{"formula": "gaseous Ta(SiH3)Cl4⁺", "case": "doublet, rearranged, cation of: tetrachloro(silyl)tantalum", "xc": "ωB97X-D3(BJ)", "Ta-Si distance [Å]": 3.887, "shortest Ta-Cl distance [Å]": 2.223}